DFT results

Q: What does r²SCAN+U give for LiYVO$_4$ (Pbcm)?
A: The mass density is 4.54 g/cm3 and the decomposition energy (negative if stable) is 46 meV atom⁻¹.

Q: What does r²SCAN+U+rVV10 give for ZnCo$_2$MnO$_4$ (Pm)?
A: The E(lowest collinear) − E(spin spiral) is 2.9 meV per magnetic atom, the spin rotation per unit length along the spiral propagation direction is 270 ° per nm, the spin-spiral period length 2π/q is 13 Å and the deviation from collinearity of the nearest mutually rotated spins in the spin spiral is 88 deg.